Calculated properties

| Compound | Case | Theory | Remark | Result |
|---|---|---|---|---|
| bilayer of SnSSe (Se-Sn-S from the bottom) on SnSSe (S-Sn-Se from the bottom) in AbC CbA stacking | sites lettered from the bottom, anions in capitals | optB86b-vdW | not checked against measurements; sensitive to the choice of valence shells | energy relative to AbC AcB stacking 92.59 meV per unit cell; interlayer spacing between the facing atomic planes 3.806 Å |
| PtSSe monolayer (Se-Pt-S from the bottom) on PtSe₂, the upper layer displaced by 5/12 of the long diagonal of the cell relative to AbC CbA stacking | sites lettered from the bottom, anions in capitals, strained to a common lattice, AbC AcB is at 1/3 | r2SCAN+rVV10 | not checked against measurements | energy relative to AbC AcB stacking 12.92 meV per unit cell; interlayer spacing between the facing atomic planes 3.119 Å; electrostatic potential step (vacuum above minus below) -659.2 mV |
| antiparallel bilayer of CdI2-type ZnBr2 in AbC CbA stacking | sites lettered from the bottom, anions in capitals | LDA | not checked against measurements | energy relative to AbC AcB stacking 43.11 meV per unit cell; interlayer spacing between the facing atomic planes 3.756 Å |
| a bilayer of ZrSSe (Se-Zr-S from the bottom) on ZrSe2 midway between AbC AcB and AbC BaC stacking | sites lettered from the bottom, anions in capitals, strained to a common lattice | r2SCAN+rVV10 | not checked against measurements | energy relative to AbC AcB stacking 13.92 meV per unit cell; interlayer spacing between the facing atomic planes 3.253 Å; electrostatic potential step (vacuum above minus below) 82.6 mV |